Simulation summary

Task: estimate the r²SCAN result for a (10-12) slab of Hf₃MgN₄ [P6₃/mmc, hexagonal].
Answer: surface energy per unit area 2.0 J/m2

Q: What does r2SCAN+rVV10 give for a (100) slab of Bi₂Sr₄Te [I-42d, tetragonal] (alternative termination) (remark: may be polar)?
A: The surface energy per unit area is 0.8 J/m2.

Q: What does r2SCAN+rVV10 give for a (10-11) slab of BiNaSe₂ [R-3m, rhombohedral]?
A: The surface energy per unit area is 0.5 J/m2.

Q: What does r2SCAN+U give for a (011) slab of beta-CrPO₄?
A: The surface energy per unit area is 1.2 J/m2.